compound & space group & method & V/N [Å³/atom] \\
\hline
titanium cobalt boride (TiCoB) & Cmcm, orthorhombic & DFT (PBEsol) & 10 \\